Compound & Space group & Functional & Calculated band gap [eV] \\
\hline
orthorhombic CuPt2Zn & Pmmm, no. 47 & LDA (VWN) & 0.00 \\
monoclinic Mo5Nb3 & C2, no. 5 & HSEsol & 0.00 \\